Simulation summary

1. the reaction CH3C(CH3)NCHCH* → CH3CCH3* + CHCHN* on Si-terminated NiSi2(111): harmonic transition-state theory on optB88-vdW//rev-vdW-DF2 (remark: the same calculation in rev-vdW-DF2 missed its lab check on barriers) log10 k$_{fwd}$ (s⁻¹) at 200 °C 8.2, log10 k$_{fwd}$ (s⁻¹) at 300 °C 9.2, log10 k$_{fwd}$ (s⁻¹) at 400 °C 10.0, 300 °C reverse rate constant per site at unit coverages, log10(k/s⁻¹) 10.7
2. α-phase In$_{2}$Se$_{3}$ monolayer, relaxed from an initially polar configuration at a biaxial strain of -1%, lower cations in fourfold and upper cations in sixfold coordination: PBEsol with spin-orbit coupling (remark: not checked against measurements; another form is lower than the polar one) Γ-point valence band edge referenced to the upper vacuum level -6.202 eV, energy of the conduction band bottom at the zone centre with the top-side vacuum level set to zero -5.435 eV